Computed values

Ba3Se2Po (P-3m1) / r2SCAN / volume: 40 Å3/atom
Nb6CoRh (Pm-3) / MS0 / volume: 16 Å3/atom